When a neutral N vacancy in La5Si3N9 [Cmce] (N-rich) is calculated with r²SCAN, the defect formation enthalpy ΔH$_f$ is 3.83 eV.